First-principles data

| Formula | Space group | System | Theory | Remark | Quadrupole coupling constant e²qQ/h of ⁹⁵Mo [MHz] | Asymmetry of the EFG tensor |
|---|---|---|---|---|---|---|
| monoclinic HfO2 | P21/c, monoclinic | substitutional Mo impurity at the Hf site, charge 0, spin 1, about C1 symmetry, nucleus: Mo with 7 O at 2.01 to 2.19 Å, part of the defect and with the most spin | HSE | not checked against measurements; the sign means little, as η is near 1 | -4.12 | 0.95 |